DFT results

| Formula | Space group | Functional | Result |
|---|---|---|---|
| CoAl2O4 spinel | - | r2SCANh | magnetic moment 0.00 μB/atom |
| Cu2MgGeTe4 | I-4, #82 | DFT (r2SCAN) | bulk modulus 49 GPa |
| K2Ti2O5 | C2/m | hybrid DFT (HSE06) | calculated least direct gap 5.05 eV |
| Al6AsP5 | P31m | r2SCAN+rVV10 | formation energy -0.70 eV/atom |